Simulation summary

Within PET-OMAD-S (machine-learned potential), Zn3Hg3Se5Te (#156) is found to have a frequency of the lowest Γ-point optical mode (negative values denote imaginary frequencies) of 17.58 cm-1. the titanium silicide Ti3Si (#139) was studied in PET-OMat-S (machine-learned potential), where its frequency of the lowest Γ-point optical mode (negative values denote imaginary frequencies) equals 156.7 cm-1. MgTiO3 (Cmcm) was studied in rigid-ion Morse (force field), where its frequency of the lowest Γ-point optical mode (negative values denote imaginary frequencies) equals 55.90 cm-1. cotunnite HfO2 was studied in r²SCAN, where its frequency of the lowest Γ-point optical mode (negative values denote imaginary frequencies) equals 83.10 cm-1.